IrF adsorbed on Al/Ir-terminated IrAl(110) precovered with 15.6 Al per nm² (1.02 nm² cell) was studied in rev-vdW-DF2, where its closest Ir(ads)–Al(surf) contact equals 2.37 Å and its intramolecular Ir–F bond length of the adsorbed species equals 1.94 Å.